Calculated properties

compound; symmetry; case; functional; remark; principal component of A(¹⁷O) with the smallest absolute value [MHz]; intermediate-magnitude principal value of the ¹⁷O hyperfine tensor [MHz]; ¹⁷O principal hyperfine coupling constant (largest in magnitude) [MHz]; core-polarisation term of the isotropic ¹⁷O HFCC [MHz]
α-quartz SiO2; P3221; vacancy of O, charge +1, spin 1/2, about C1 symmetry, nucleus: O with 2 Si at 1.61 to 1.62 Å, 3.47 Å from the atom with the most spin; HSE06 hybrid DFT; this charge is never the stable one; -2.47; -2.49; -3.56; 0.14
monoclinic HfO2; P21/c; interstitial Fe, charge +3, spin 3/2, about Ci symmetry, nucleus: O with 1 Fe at 1.84 Å and 3 Hf at 2.17 to 2.23 Å, 1.84 Å from the atom with the most spin, mean of 2 alike; HSE06 hybrid DFT; -; -2.41; 3.51; -6.68; -0.03